Simulation summary

| Crystal | Symmetry | Method | Result |
|---|---|---|---|
| Mg3Hf2NbN6 | C2/m | DFT (r2SCAN) | plasma energy 3.09 eV; square root of the mean-square Fermi velocity 4.96 ×10⁵ m/s; product of electrical resistivity ρ and carrier mean free path λ 26.7 ×10⁻¹⁶ Ω m²; plasma frequency along the direction where it is lowest 2.19 eV; Drude plasma energy (maximum over directions) 4.01 eV; resistivity–mean free path product along the best axis 16.7 ×10⁻¹⁶ Ω m² |
| Cs3In2I7 | I4/mmm | r²SCAN+rVV10 | plasma energy 2.34 eV; square root of the mean-square Fermi velocity 7.95 ×10⁵ m/s; product of electrical resistivity ρ and carrier mean free path λ 72.1 ×10⁻¹⁶ Ω m²; plasma frequency along the direction where it is lowest 0.16 eV; Drude plasma energy (maximum over directions) 2.86 eV; resistivity–mean free path product along the best axis 48.2 ×10⁻¹⁶ Ω m² |
| Nb4C2BiAs | P-6m2 | DFT (r2SCAN) | plasma energy 4.39 eV; square root of the mean-square Fermi velocity 5.21 ×10⁵ m/s; product of electrical resistivity ρ and carrier mean free path λ 14.7 ×10⁻¹⁶ Ω m²; plasma frequency along the direction where it is lowest 4.34 eV; Drude plasma energy (maximum over directions) 4.49 eV; resistivity–mean free path product along the best axis 14.3 ×10⁻¹⁶ Ω m² |
| NiIr2 | Immm | DFT (r2SCAN) | plasma energy 6.32 eV; square root of the mean-square Fermi velocity 4.46 ×10⁵ m/s; product of electrical resistivity ρ and carrier mean free path λ 5.92 ×10⁻¹⁶ Ω m²; plasma frequency along the direction where it is lowest 5.67 eV; Drude plasma energy (maximum over directions) 6.90 eV; resistivity–mean free path product along the best axis 5.21 ×10⁻¹⁶ Ω m² |
| UCoGe | P6_3/mmc | DFT (r2SCAN) | plasma energy 1.25 eV; square root of the mean-square Fermi velocity 1.48 ×10⁵ m/s; product of electrical resistivity ρ and carrier mean free path λ 50.0 ×10⁻¹⁶ Ω m²; plasma frequency along the direction where it is lowest 1.13 eV; Drude plasma energy (maximum over directions) 1.31 eV; resistivity–mean free path product along the best axis 46.6 ×10⁻¹⁶ Ω m² |
| ScHfCu2Al4 | Amm2 | DFT (r2SCAN) | plasma energy 3.35 eV; square root of the mean-square Fermi velocity 3.85 ×10⁵ m/s; product of electrical resistivity ρ and carrier mean free path λ 18.6 ×10⁻¹⁶ Ω m²; plasma frequency along the direction where it is lowest 2.99 eV; Drude plasma energy (maximum over directions) 3.75 eV; resistivity–mean free path product along the best axis 15.2 ×10⁻¹⁶ Ω m² |
| Sr6Bi2NS | Fm-3m | r²SCAN+rVV10 | plasma energy 2.75 eV; square root of the mean-square Fermi velocity 5.50 ×10⁵ m/s; product of electrical resistivity ρ and carrier mean free path λ 37.0 ×10⁻¹⁶ Ω m² |
| Fe2Ni5Pt4 | C2/m | DFT (r2SCAN) | plasma energy 4.59 eV; square root of the mean-square Fermi velocity 3.44 ×10⁵ m/s; product of electrical resistivity ρ and carrier mean free path λ 11.9 ×10⁻¹⁶ Ω m²; plasma frequency along the direction where it is lowest 4.30 eV; Drude plasma energy (maximum over directions) 4.91 eV; resistivity–mean free path product along the best axis 10.5 ×10⁻¹⁶ Ω m² |
| Ti4Cr2C3As3 | C2/c | DFT (r2SCAN) | plasma energy 1.37 eV; square root of the mean-square Fermi velocity 1.20 ×10⁵ m/s; product of electrical resistivity ρ and carrier mean free path λ 37.7 ×10⁻¹⁶ Ω m²; plasma frequency along the direction where it is lowest 1.35 eV; Drude plasma energy (maximum over directions) 1.39 eV; resistivity–mean free path product along the best axis 37.0 ×10⁻¹⁶ Ω m² |
| Au12In3Sn | Pmm2 | DFT (r2SCAN) | plasma energy 6.80 eV; square root of the mean-square Fermi velocity 10.7 ×10⁵ m/s; product of electrical resistivity ρ and carrier mean free path λ 12.0 ×10⁻¹⁶ Ω m²; plasma frequency along the direction where it is lowest 6.20 eV; Drude plasma energy (maximum over directions) 7.82 eV; resistivity–mean free path product along the best axis 9.56 ×10⁻¹⁶ Ω m² |
| FePtCu | P21/m | DFT (r2SCAN) | plasma energy 5.48 eV; square root of the mean-square Fermi velocity 5.61 ×10⁵ m/s; product of electrical resistivity ρ and carrier mean free path λ 11.6 ×10⁻¹⁶ Ω m²; plasma frequency along the direction where it is lowest 5.37 eV; Drude plasma energy (maximum over directions) 5.69 eV; resistivity–mean free path product along the best axis 10.9 ×10⁻¹⁶ Ω m² |
| LaSc6Zr2 | P-6m2 | DFT (r2SCAN) | plasma energy 2.72 eV; square root of the mean-square Fermi velocity 2.56 ×10⁵ m/s; product of electrical resistivity ρ and carrier mean free path λ 18.5 ×10⁻¹⁶ Ω m²; plasma frequency along the direction where it is lowest 0.96 eV; Drude plasma energy (maximum over directions) 3.26 eV; resistivity–mean free path product along the best axis 13.1 ×10⁻¹⁶ Ω m² |